First-principles data

reaction RuCp(CO)* → Ru(Cp)* + CO* on Ru(10-11) by rev-vdW-DF2 -> stretched Ru-C bond length in the TS geometry (bond breaking) 2.42 Å, TS imaginary mode frequency with a frozen slab (absolute value) 100 1/cm, net QTAIM charge on the adsorbate in the transition state -0.11 e, zero-point energy contribution to the forward activation barrier 0.00 eV